Calculated properties

## Al3O7P in R3m, rhombohedral
a search for surface states (r2SCAN) results
remark: a learned potential puts a cut that couldn't be used 0.63 J/m² lower
calculated intrusion of empty surface bands into the bulk gap: 1.20 eV
calculated band gap narrowing due to occupied surface states: 1.08 eV

## orthorhombic perovskite SnSrO3 in Pnma, orthorhombic
DFT (r2SCAN) results
bulk modulus: 162 GPa

## Pd2Te in Pnma, orthorhombic, (011) surface, slab: large
RPBE results
adsorption energy of atomic oxygen at the GGA-RPBE level: 2.19 eV

## Mn4N3 in I4/mmm, tetragonal, (001) surface
DFT (r2SCAN) results
remark: on the MnN side of (001), O next to Mn, H to N
final-state energy for H2O dissociation onto adjacent sites (r2SCAN): -0.15 eV